Computed values

Formula, System, Method, Nearest surface Al distance from adsorbate Ni [Å], d_Ni–N of the adsorbed species [Å]
Ni(Me-amd)2 adsorbed on Al/Ni-terminated NiAl(110) precovered with 4.9 CN per nm², "1.64 nm² cell, Me-amd: N,N'-dimethylacetamidinate", rev-vdW-DF2, 2.60, 1.94